Ta7W [Im-3m] by r2SCAN+rVV10 → net spin moment 0.00 μB/atom
LaMgNTe [R3m] by HSE06+D3 → net spin moment 0.00 μB/atom
Co2Fe3NTi [P4/mmm] by DFT (r2SCAN) → net spin moment 1.76 μB/atom
FeLi2O2 [Immm] by r2SCAN+U → net spin moment 0.00 μB/atom
Mg10Ni3O16 [C2/m] by hybrid DFT (HSE06) → net spin moment 0.00 μB/atom
β1-Ni3Si by DFT (r2SCAN) → net spin moment 0.00 μB/atom
BHf3N2 [Immm] by DFT (r2SCAN) → net spin moment 0.00 μB/atom
CaCrB4 [Cmmm] by DFT (r2SCAN) → net spin moment 0.00 μB/atom
alpha-PbO2-type O2Si by DFT (r2SCAN) → net spin moment 0.00 μB/atom
AlMnN2 [I-42d] by DFT (r2SCAN) (remark: the magnetic order is undecided) → net spin moment 0.00 μB/atom
F6N2O7S3 [P1] by r2SCAN+rVV10 → net spin moment 0.00 μB/atom
Ba8O24Ru7 [P-3m1] by DFT (r2SCAN) → net spin moment 0.00 μB/atom
PdS3Th [Pnma] by r2SCAN+rVV10 → net spin moment 0.00 μB/atom
Ni9Pt [P4/nmm] by DFT (r2SCAN) (remark: the magnetic order is undecided) → net spin moment 0.71 μB/atom
KPt2 [Fd-3m] by DFT (r2SCAN) → net spin moment 0.00 μB/atom
Be2CuHgInTe5 [C2] by hybrid DFT (HSE06) → net spin moment 0.00 μB/atom